Computed values

r²SCAN+rVV10 gives GaEt3 adsorbed on hydroxylated monoclinic HfO2(001), with 7.6 bridging OH per nm² (coverage 0.95 per nm², intact) a shortest adsorbate–surface Ga–O distance of 2.08 angstrom and a largest Ga-C bond length change upon adsorption of 0.033 angstrom.